crystal	functional	remark	E_ads(step foot) relative to the gas-phase atom (negative = exothermic) [eV]
a single Zr adatom at an A step (with a square microfacet) of Pd(111)	RPBE	the same calculation in r2SCAN+rVV10 missed its lab check on metal adatoms; the adatom is metastable, as it's lower once it enters or rearranges the surface; the slab's magnetism may be an artefact	-7.886
single Al adatom at a B-type step on Al(111) with Ti in every other edge site	r2SCAN+rVV10	this method missed its lab check on metal adatoms; the slab's magnetism may be an artefact; the added element's arrangement is assumed	-3.700
a single Ni adatom at a B step (with a triangular microfacet) of Co(0001)	r2SCAN+rVV10	this method missed its lab check on metal adatoms	-4.500
lone Nb adatom at a square-microfaceted A step on Ir(111)	RPBE	the same calculation in r2SCAN+rVV10 missed its lab check on metal adatoms	-7.955
Hf adatom at a close-packed W(110) step	PBEsol	the same calculation in r2SCAN+rVV10 missed its lab check on metal adatoms	-7.967
one adsorbed iron atom at a step with a triangular microfacet (B type) on the (111) surface of copper	PBEsol	the same calculation in r2SCAN+rVV10 missed its lab check on metal adatoms	-4.170
one adsorbed iron atom at a step with a triangular microfacet (B type) on the (0001) surface of hafnium	RPBE	the same calculation in r2SCAN+rVV10 missed its lab check on metal adatoms; the adatom is metastable, as it's lower once it enters or rearranges the surface; functionals disagree on its spin	-4.228
one adsorbed silver atom at a step with a triangular microfacet (B type) on the (0001) surface of rhenium	r2SCAN+rVV10	this method missed its lab check on metal adatoms	-3.360